When F2 adsorbed on a bare GaN(10-10) slab (coverage 1.01 per nm², reacted: split into 2 × F (on Ga), 1 F-F bond opened) is calculated with r²SCAN+rVV10, the ΔEc,nl on adsorption (nonlocal dispersion term) is -0.08 eV.